Formula  Method  Remark  Thermochemical threshold Eth(0 K) [eV]
the gas-phase dissociative ionization e⁻ + InH3(PH3) → InH2(PH3)⁺ + H + 2 e⁻  B2GP-PLYP-D3(BJ)//ωB97X-D3(BJ)  not checked against measurements  8.78
gas-phase ion-pair formation e⁻ + BMe(OEt) → BMe⁺ + OEt⁻ + e⁻  CCSD(T)//ωB97X-D3(BJ)  not checked against measurements  11.80